second reaction intermediate (IM2) in the aqueous-phase Ti–O scission of the TiO2 model cluster Ti(OH)3-OTi(OH)3 by H3PO4, 1 further explicit water, etchant at 1 mol/L, a path on which the metal first binds the new group; at this point: with the bond whole and a new group other than water on the metal / ωB97M-V/SMD//B3LYP-D4 / Wiberg bond index of the Ti–O bond to the leaving group 0.49 / partial charge on the central Ti from IAO population analysis 1.43 e / intrinsic atomic orbital (IAO) charge of the departing oxygen -0.80 e